First-principles data

We ran ωB97X-D3(BJ) on gaseous CO (name: carbon monoxide) and found that its carbon–oxygen distance is 1.126 Å.

We ran ωB97X-D3(BJ) on gaseous HCO⁺ (singlet, cation of: formyl radical) and found that its carbon–oxygen distance is 1.102 Å, its carbon–hydrogen distance is 1.098 Å and its H–C–O valence angle is 180 degrees.

We ran ωB97X-D3(BJ) on gaseous FCO⁺ (singlet, cation of: fluoroformyl radical) and found that its carbon–oxygen distance is 1.114 Å, its carbon–fluorine distance is 1.202 Å and its F–C–O valence angle is 180 degrees.

We ran ωB97X-D3(BJ) on gaseous HCOF⁻ (doublet, anion of: formyl fluoride) (remark: the ion is at best metastable) and found that its carbon–oxygen distance is 1.246 Å, its carbon–hydrogen distance is 1.118 Å, its carbon–fluorine distance is 1.515 Å, its F–C–H valence angle is 101 degrees, its F–C–O valence angle is 115 degrees and its H–C–O valence angle is 121 degrees.